Simulation summary

| crystal | symmetry | case | theory | remark | result | measured |
|---|---|---|---|---|---|---|
| D022 NbPd₃ | No. 139 | platinum atom occupying a palladium lattice site (site 1 of 2), 1/27 substitution | DFT-r2SCAN | - | substitution energy -0.44 eV | - |
| Y6SiSe3S2 | C2/m | - | DFT-r2SCAN | - | density of states within about 0.4 eV of the Fermi level 0.365 states/eV per atom | - |
| HfNi4P2 | P42/mnm | - | MACE-MPA-0 (machine-learned potential) | - | volume 12.2 Å³ per atom | - |
| Ti₉VSi₆ | No. 149 | neutral native vanadium interstitial, 32-atom cell, μi = μi(pure element) | BLYP | doubtful: it includes the strain energy of another functional's geometry | defect formation energy 3.08 eV | - |
| calcium hafnate | No. 74 | neutral hafnium vacancy, 30-atom cell, μi = μi(pure element) | DFT-HSE06 | doubtful: it includes the strain energy of another functional's geometry | defect formation energy 19.16 eV | - |
| InGa7P6Sb2 | Pm | Ge substituting for Sb (next to 3 Ga and 1 In), 1 in 4 | DFT-HSE06 | - | calculated widest gap near the Fermi level 0.606 eV; calculated gap between filled and empty levels 0.000 eV | - |
| β-Al2TiO5 | Cmcm | Fe substituting for Ti, 1 in 6 | r2SCAN+rVV10 | - | calculated widest gap near the Fermi level 1.334 eV; calculated gap between filled and empty levels 1.334 eV | - |
| WSSe | No. 62 | nanosheet, 2L | rev-vdW-DF2 | - | ionization potential 5.20 eV | - |
| ScPbIO₆ (112̄0) | No. 149 | film thickness 10.7 Å | DFT-r2SCAN | - | surface energy 1.06 J/m² | - |
| beta-platinum dioxide | - | - | DFT-PBEsol | - | energy of formation -0.61 eV per atom | PtO2 (phase not stated): formation enthalpy -134 kJ/mol (298 K) |
| Mg3Ag4Al | I4/mmm | - | DFT-PBEsol | - | density of states within about 0.4 eV of the Fermi level 0.235 states/eV per atom | - |
| TlFeSe₂ (100) | No. 12 | film thickness 10.3 Å | HISS | not the ground state; doubtful | calculated smallest direct gap 0.726 eV | - |
| Ti6Mo2SiC3 | C2 | - | OFR2 | - | density of states within about 0.4 eV of the Fermi level 0.622 states/eV per atom | - |
| ordered Mg₀.₅Cd₀.₅S (010) | No. 26 | film thickness 14.1 Å | HISS | - | ionization potential 7.39 eV | - |
| Mo₄NiCuAl₁₀ | No. 47 | neutral aluminum vacancy (next to 8 Al and 4 Mo), 32-atom host supercell | DFT-r2SCAN | - | mean outward shift of the defect site's first shell of neighbours -0.034 Å; largest shift of a host atom 0.118 Å | - |
| Ba2InReO6 | Fm-3m | Pb substituting for In, 1 in 4 | MS-PBEl | doubtful: it includes the strain energy of another functional's geometry | substitution energy 1.62 eV | - |
| SrLa₂Ag₂Al₇ | No. 12 | neutral lanthanum vacancy, 36-atom cell, μi = μi(pure element) | DFT-PBEsol | - | defect formation energy 2.76 eV | - |
| IGZO | No. 160 | rhenium atom occupying a gallium lattice site, 1/4 substitution | DFT-PBEsol | - | substitution energy 4.87 eV | - |
| Ti₆FeIn₂ | No. 189 | neutral native titanium interstitial, 27-atom host supercell | TM | - | density of states within about 0.4 eV of the Fermi level 1.125 states/eV per atom | - |
| Al₃NP₂ | No. 115 | neutral nitrogen-on-phosphorus antisite (site 1 of 3), 48-atom host supercell | MS0 | - | calculated widest gap near the Fermi level 0.795 eV; calculated gap between filled and empty levels 0.795 eV | - |
| Ag2Al6As3PTe4 | Fmm2 | - | DFT (LDA) | doubtful: it includes the strain energy of another functional's geometry | energy of formation -0.38 eV per atom | - |
| CoAu₈ (100) | No. 139 | film thickness 8.7 Å | DFT-PBEsol | not the ground state; doubtful | density of states within about 0.2 eV of the Fermi level 0.813 states/eV per atom; spin polarisation near the Fermi level -59.40 %; largest spin moment on one atom 1.860 μB | - |
| MnFe₂Ni₃ | No. 129 | - | DFT-r2SCAN | doubtful: it relaxed to a cell whose proportions differ from the given one's by over 8% | calculated band gap 0.00 eV | - |
| K2TeBr4I2 | C2/m | (001) surface, 6.4 Å film | MACE-MPA-0 (machine-learned potential) | - | surface energy 0.04 J/m² | - |